{"compound": "CdI2-type cobaltous bromide", "system": "(10-11) slab, Br-terminated, with Co beneath", "method": "r2SCAN+U+rVV10", "surface energy γ [J/m^2]": 0.3}
{"compound": "YNiGe₃", "space_group": "Cmmm", "system": "(001) slab, terminated by half a plane of YGe, with NiGe₂ beneath", "method": "r2SCAN", "surface energy γ [J/m^2]": 1.6}
{"compound": "Nb₅MoSn₂", "space_group": "P-4m2", "system": "(100) slab, terminated by half a plane of NbMoSn, with Nb beneath", "method": "r2SCAN", "surface energy γ [J/m^2]": 2.3}
{"compound": "dicopper sulfate", "space_group": "Fddd", "system": "(111) slab, Cu-terminated, with O beneath", "method": "r2SCAN+rVV10", "surface energy γ [J/m^2]": 0.4}
{"compound": "DyCuSi", "space_group": "P6₃/mmc", "system": "(0001) slab, terminated by half a plane of Dy, with CuSi beneath", "method": "r2SCAN", "surface energy γ [J/m^2]": 1.7}
{"compound": "cobalt monogermanide", "space_group": "Pnma", "system": "(001) slab, Ge-terminated, with Co beneath", "method": "r2SCAN", "surface energy γ [J/m^2]": 2.0}
{"compound": "YPdSn", "space_group": "Pnma", "system": "(100) slab, Y-terminated, with PdSn beneath", "method": "r2SCAN", "surface energy γ [J/m^2]": 1.3}
{"compound": "CaCu₂O₃", "space_group": "Pmmn", "system": "(001) slab, Ca-terminated, with O beneath", "method": "r2SCAN", "remark": "The ionisation energy lies outside the usual range, so it may be wrong", "surface energy γ [J/m^2]": 0.9}
{"compound": "AgInTeSe", "space_group": "Cc", "system": "(010) surface, ending in InTeSe over Ag", "method": "r2SCAN+rVV10", "surface energy γ [J/m^2]": 0.4}
{"compound": "La₃ZrSb₅", "space_group": "P6₃/mcm", "system": "(10-10) slab, La-terminated, with Sb beneath", "method": "r2SCAN+rVV10", "surface energy γ [J/m^2]": 0.8}
{"compound": "C24H24Cl6Cu2N4O8", "space_group": "P-1", "system": "(01-1) surface, ending in Cl over HCl, Cl, half a plane of C2H2, CH2 and H", "method": "r2SCAN+rVV10", "surface energy γ [J/m^2]": 0.1}
{"compound": "Zr₄PSe₅", "space_group": "C2/m", "system": "(001) slab, terminated by half a plane of Se, with Se and Zr beneath", "method": "r2SCAN", "surface energy γ [J/m^2]": 0.4}